Calculated properties

* HZO (HfZrO4) [Pc, No. 7], silver at the hafnium position, polar orthorhombic phase, Hf and Zr in alternate (001) planes, charge 0, spin 1/2, about C1 symmetry, nucleus: O with 1 Ag at 2.06 Å, 2 Zr at 2.15 to 2.31 Å and 1 Hf at 2.19 Å, 2.64 Å from the atom with the most spin: r²SCAN on HSE06 geometries quadrupole coupling eQVzz/h of ¹⁷O -5.01 MHz, net spin on the atom (in its Voronoi cell) 0.015 electrons
* NH2 adsorbed on α-quartz SiO2(10-10) with 7.6 vicinal silanols per nm², coverage 0.76 per nm², intact: r²SCAN+rVV10 net Bader charge on the adsorbate 0.06 e, vacuum level shift on adsorption -0.44 eV, magnitude of the adsorbate's Hirshfeld spin moment 0.96 μB
* amorphous indium gallium oxide with an atomic In:Ga ratio of 1:2, O atom (bonded to 2 In and 1 Ga; 2.67 Å from the defect) at interstitial H (charge -1; as a hydroxyl; nearest metals Ga at 2.5 Å, In at 2.6 Å, Ga at 2.8 Å, In at 2.9 Å and Ga at 2.9 Å): HSE06 on r²SCAN geometries (remark: such values missed their lab check; a learned potential made the glass; metals trap two of the electrons, and in HSE06 such forms are almost never as stable as charge +1; includes a lasting rearrangement of the glass) quadrupole coupling C_Q of ¹⁷O 5.01 MHz
* thermal Ni(OCH(CH₃)CH₂N(CH₃)₂)2/SiH3CH3 ALD process for NiSi on the mixed Ni/Si-terminated (010) face of NiSi, with lattice axes chosen so that b < a < c, doses: 10 Pa for 2 s then 100 Pa for 10 s, with 5 s purges, dmap: 1-dimethylamino-2-propoxide: a mean-field microkinetic model on rev-vdW-DF2 (worse than guessing on published processes) (remark: this model missed its lab check; growth from the precursor alone may be false; the precursor already loosens a ligand as it lands; the model has no sink for the precursor's carbon, so any that stays limits growth; saturation is unsure, as dense layers rebuild the surface; self-limited growth, with solid C favoured; the amount may depend on the film's assumed reach) net Ni growth per cycle (200 °C) 12 atoms/nm², net Si growth per cycle (200 °C) 8.8 atoms/nm²
* an O vacancy near the interface of amorphous Hf0.5Zr0.5O2 on amorphous SiO2, 1.9 Å into the amorphous Hf0.5Zr0.5O2 from interface 1, total charge +1, reaction: H in the O vacancy → the vacancy + H on a nearby anion: HSE06 + transition-state theory with a kT/h prefactor (remark: one path at one site in one model; not checked against measurements) log10 of the zero-point-corrected forward rate per second (at 125 °C) -22.0, log10 of the zero-point-corrected forward rate per second (at 400 °C) -7.5
* reactant complex of the gas-phase protolysis WH2Cp2 + H2O2 → WH(OOH)Cp2 + H2, singlet: ωB97X-D3(BJ) W-H distance (bond that the reaction breaks) 1.71 Å, W-H Mayer bond order (bond that the reaction breaks) 0.86, H-O distance (bond that the reaction breaks) 0.99 Å, H-O Mayer bond order (bond that the reaction breaks) 0.91, W-O distance (bond that the reaction forms) 3.64 Å, W-O Mayer bond order (bond that the reaction forms) 0.00
* gas-phase ligand-exchange reaction ReCl5 + Al(CH3)3 → Re(CH3)Cl4 + Al(CH3)2Cl: CCSD(T)//ωB97X-D3(BJ) (remark: not checked against measurements; strong spin-orbit coupling is left out) reaction enthalpy at 298 K -117.0 kJ/mol
* the gas-phase protolysis Mo(CH2CHCH2)Cp(CO)2 + H2O2 → Mo(OOH)Cp(CO)2 + CH3CHCH2: ωB97X-D3(BJ) Mo-C distance (reacting bond in the first reactant) 2.20 Å, Mo-C Mayer bond order (reacting bond in the first reactant) 1.98, Hirshfeld charge on the Mo in the first reactant 0.38 e, H-O distance (reacting bond in the second reactant) 0.97 Å, H-O Mayer bond order (reacting bond in the second reactant) 0.98
* MgO(100) (clean surface), F atom (in C4F5; bonded to C; F-C 1.37 Å) of reacted hexafluorobutadiene (split into C4F5 (on Mg and O) and F (on Mg)), coverage 0.71 per nm²: r²SCAN ΔSCF on r²SCAN+rVV10 geometries (remark: not checked against measurements; other products may be lower) core-level F 1s binding-energy shift (relative to F bonded to C in gaseous C4F6, F-C 1.31 Å) -3.51 eV, initial-state part of the F 1s shift (relative to F bonded to C in gaseous C4F6, F-C 1.31 Å) -2.34 eV, final-state (screening) part of the F 1s shift (relative to F bonded to C in gaseous C4F6, F-C 1.31 Å) -1.17 eV
* amorphous indium gallium zinc oxide with an atomic ratio of In:Ga:Zn = 1:3:6, O atom (bonded to 3 Zn; 3.45 Å from the defect) at an O vacancy holding two H (charge +2; as one H on metal and a hydroxyl; the missing O was bonded to 2 Ga and 1 Zn; nearest metals Ga at 1.8 Å, Ga at 1.9 Å, Zn at 2.6 Å, Zn at 3.2 Å and Ga at 3.4 Å): LAK on r²SCAN geometries (remark: such values missed their lab check; a learned potential made the glass) quadrupole coupling C_Q of ¹⁷O 3.68 MHz
* gas-phase abstraction Nb((CH3)3CN)(N(CH3)2)3 + OH → Nb(CH3C(CH2)(CH3)N)(N(CH3)2)3 + H2O: r²SCAN-D4//ωB97X-D3(BJ) (remark: the same calculation in ωB97M-V missed its lab check on transition metals' reaction enthalpies) reaction enthalpy at 298 K -68.7 kJ/mol
* hafnium oxide (HfO2) [Pca2_1, No. 29], fluorine-magnesium pair (F_O–Mg_Hf), charge 0, spin 1/2, on the O site with 3 Hf at a mean 2.10 Å, about C1 symmetry, nucleus: O with 1 Mg at 2.10 Å and 2 Hf at 2.24 to 2.27 Å, with the most spin: PBEsol on HSE06 geometries (remark: this charge is never the stable one; the electron may be partly the host's own) isotropic ¹⁷O hyperfine coupling a -23.7 MHz, axial ¹⁷O hyperfine coupling b (A∥ = a + 2b) -90.7 MHz, quadrupole coupling eQVzz/h of ¹⁷O -9.62 MHz, net spin on the atom (in its Voronoi cell) 0.615 electrons